When Ta2NbP3 [C2] is calculated with PBEsol, the electronic DOS in a window of about ±0.4 eV centered on the Fermi energy is 0.214 states/eV per atom.

When VMo3Te4S4 [Pm] is calculated with rVV10, the electronic DOS in a window of about ±0.4 eV centered on the Fermi energy is 0.442 states/eV per atom and the mixing enthalpy with respect to Pm VMo3Te8 and Pm VMo3S8 is -16.91 meV atom⁻¹.

We ran PBEsol on Ge incorporated on the Ga sublattice in Zr3Ga2 [P4/mbm] (1 out of 12) and found that its electronic DOS in a window of about ±0.4 eV centered on the Fermi energy is 0.999 states/eV per atom.

When TaMoN2 [P-3m1] is calculated with PBE, the electronic DOS in a window of about ±0.4 eV centered on the Fermi energy is 0.426 states/eV per atom, the G_VRH is 202.1 GPa, the Young's modulus (Voigt–Reuss–Hill average) is 505.2 GPa, the elastic constant C11 is 527.2 GPa, the elastic constant C12 is 234.9 GPa and the elastic constant C13 is 192.6 GPa.

We ran PBE+U on Bi incorporated on the Ti sublattice (site 1 of 2) in WTi3O8 [Cmmm] (1 out of 6) and found that its electronic DOS in a window of about ±0.4 eV centered on the Fermi energy is 0.209 states/eV per atom, its spin polarization ratio near the Fermi energy is 49.30 %, its net magnetic moment of the simulation cell (spin only) is 3.022 Bohr magnetons and its maximum spin magnetic moment on a single atom is 0.713 Bohr magnetons.

We ran PBE on Ti3CN2 [P-3m1] and found that its electronic DOS in a window of about ±0.4 eV centered on the Fermi energy is 0.376 states/eV per atom.

We ran PBE on Si incorporated on the As sublattice (site 4 of 4) in Ga2NAs [Cm] (with 25% silicon) and found that its electronic DOS in a window of about ±0.4 eV centered on the Fermi energy is 0.122 states/eV per atom.

We ran PBE on Pb incorporated on the Zr sublattice in ZrNbC2 [P4/mmm] (1 out of 8) and found that its electronic DOS in a window of about ±0.4 eV centered on the Fermi energy is 0.304 states/eV per atom.

When Bi incorporated on the Si sublattice (site 2 of 2) in palladium silicide [P31m] (1 out of 9) is calculated with r2SCAN, the electronic DOS in a window of about ±0.4 eV centered on the Fermi energy is 0.182 states/eV per atom.

When Sb incorporated on the Sn sublattice in SnSiGe2 [R3m] (1 out of 7) is calculated with PBEsol, the electronic DOS in a window of about ±0.4 eV centered on the Fermi energy is 0.158 states/eV per atom.

We ran rev-vdW-DF2 on Br incorporated on the Te sublattice (site 7 of 8) in MoW3Te8 [Pm] (with 12.5% bromine) and found that its electronic DOS in a window of about ±0.4 eV centered on the Fermi energy is 0.290 states/eV per atom.

When Fe incorporated on the vanadium sublattice in Ti2VN3 [I4/mmm] (1 out of 5) is calculated with r2SCAN, the electronic DOS in a window of about ±0.4 eV centered on the Fermi energy is 0.397 states/eV per atom, the spin polarization ratio near the Fermi energy is 0.35 %, the net magnetic moment of the simulation cell (spin only) is 9.454 Bohr magnetons and the maximum spin magnetic moment on a single atom is 3.315 Bohr magnetons.